DFT results

We ran DFT-r2SCAN on Ru substituting for Ir (site 2 of 3) in CrIr5 (space group P4/mmm) (1 in 45) and found that its energy of substitution is -0.1 eV.
When the Li-Sc-Au-Al compound LiScAuAl (space group F-43m) is calculated with WC, the electron band mass is 0.74 m0.
When yttrium substituting for gold in L12 AuCu3 (1 in 8) is calculated with DFT-r2SCAN, the near-Fermi-level density of states (DOS, window half-width ≈ 0.4 eV) is 0.305 states/eV per atom.
When the chromium arsenide CrAs2 (space group Cmc21) is calculated with DFT-PBEsol, the bulk elastic modulus is 147 GPa.